DFT results

[HISS] NiCu4 [I4/mmm], (101) surface, 5.0 Å film: computed band gap = 0.0 eV [measured: bulk Cu0.8Ni0.2 (alloy): band gap 0 eV (metallic, no gap)]
[DFT-HSE06] tetragonal Ta₂NbGa₂ [P4/mbm, no. 127], (100) face, 3.4 Å slab: computed band gap = 0.0 eV
[HISS] cubic Hf₆In₂S [Fm-3m, no. 225], (111) face, 15.8 Å slab: computed band gap = 0.0 eV
[DFT-HSE06] Co4Fe4PdPt3Ni4 [C2/m]: computed band gap = 0.0 eV